{"compound": "GaGeNaO₆Si", "space_group": "C2", "method": "DFT (PBEsol)", "remark": "doubtful", "hole conductivity effective mass (directional harmonic mean) [m_e]": 3.422}
{"compound": "Al₂GaIn₂P₅", "space_group": "R3m", "method": "DFT (PBEsol)", "volume [Å^3/atom]": 22.3}
{"compound": "rucklidgeite (Bi₂PbTe₄)", "system": "two-dimensional crystal, 1 monolayer", "method": "optB86b-vdW", "electron affinity χ [eV]": 4.50}
{"compound": "Al₂AsP (112̄0)", "space_group": "P3m1", "system": "d_slab = 9.9 Å", "method": "LAK", "ionisation energy [eV]": 5.89}
{"compound": "Te₄TiZn", "space_group": "P2/m", "system": "V_Te× (4-fold site), supercell of 24 atoms", "method": "DFT (PBEsol)", "average displacement of first-nearest-neighbor atoms away from the defect site [Å]": 0.279, "largest atomic shift in the host crystal [Å]": 0.658}
{"compound": "C₃Hf₂Ta", "space_group": "Immm", "system": "V_C× (site 2 of 2), relative to the pure elements, supercell of 30 atoms", "method": "DFT (r2SCAN)", "defect formation energy [eV]": 1.54}
{"compound": "CaCu5-type LaNi₅", "system": "Ba_La, 16.7% Ba doping", "method": "DFT (PBE)", "unit cell dimension a [Å]": 5.029, "cell length c [Å]": 3.979, "average of the 18 shortest interatomic distances from the doping site [Å]": 3.147, "per-atom volume change ΔV/V0 [%]": 0.965}
{"compound": "As₂CaMg₂", "space_group": "P3̄m1", "system": "Si_As, substituted fraction x = 1/12", "method": "SCAN", "computed largest gap near EF [eV]": 1.366, "computed energy of the lowest unoccupied state relative to the highest occupied state [eV]": 0.000}